DFT results

According to rev-vdW-DF2//r2SCAN+rVV10, the etch step (*O)2Si(CH3)2 + HF(g) + HF(g) → (*O)2SiF(CH3) + CH4(g) + HF(g) (HF replacing CH3, with a second HF as the proton's relay) on amorphous SiO2 functionalized with Si-CH3 at 4.1 groups per nm² (1.45 nm² slab cell, reaction at the Si with starting bonds of 1.64 and 1.65 Å to O and 1.84 and 1.85 Å to C, of which the 1.85 Å one is cleaved) (remark: r2SCAN+rVV10 missed its lab check on barriers; may include the release of crowding strain; one patch of a glass that a learned potential made; one site of one small amorphous model) has an activation barrier relative to the adsorbed reactants of 1.93 eV, a barrier height relative to the separated reactants of 1.06 eV and an Ea,rev (from adsorbed products) of 3.08 eV.
According to RPBE//r2SCAN+rVV10, the etch step (*Si)GeCl3 → *SiCl + GeCl2(g) (GeCl2 leaving) on hydrogen-terminated silicon (111) with one Si-H bond per top-layer atom (cell area 1.15 nm²) (remark: r2SCAN+rVV10 missed its lab check on barriers) has an activation energy of 1.03 eV and an Ea,rev (from adsorbed products) of 1.06 eV.